Within PBEsol, the band of the O-H stretch of hydrogen-bonded OH bonded to Hf and Si (one mode per cell) at the reacting site before the step O-H* + O-HfBr3* → (O)2HfBr2* + HBr (earlier: HfBr4 binds at O-H and loses Br as HBr) on amorphous SiO₂ with 4.1 OH/nm² (slab model with a cell area of 1.5 nm²) (remark: one small patch, and a learned potential made the glass) is found to have an average length of the bonds undergoing the stretching vibration of 0.996 Å.

the gas-phase ion-pair formation e⁻ + Si(GeH3)(NMe2)3 → Si(NMe2)3⁺ + GeH3⁻ + e⁻ was studied in r2SCAN-D4//ωB97X-D3(BJ) (remark: not checked against measurements), where its 0 K thermochemical limit for the reaction equals 6.41 eV.

An ordered monolayer of the phosphonic acid C4H11O3P (R-PO(OH)2 → RPO3* + H2, R = butyl) on bare Ag(111) substrate (packing density 3.47 molecules/nm², 1 per supercell) was studied in rev-vdW-DF2 (remark: not checked against measurements), where its per-molecule reaction energy ΔEr (from the uncoated surface and gaseous reactant, ΔEr < 0 favorable) equals -0.16 eV, its grafting energy per unit area from the vapour onto the ungrafted surface (negative = favourable) equals -0.5 eV/nm² and its bare-substrate work function equals 4.76 eV.

An O atom (bonded to 1 In and 2 Ga; 2.97 Å from the defect) at interstitial H (charge +1; as a hydroxyl; nearest metals In at 2.5 Å, Ga at 2.6 Å, In at 2.6 Å, Ga at 2.8 Å and In at 2.8 Å) in amorphous In-Ga oxide (In:Ga = 2:1) was studied in HSE06 on r2SCAN geometries (remark: such values missed their lab check; a learned potential made the glass), where its C_Q(¹⁷O) equals 5.75 MHz.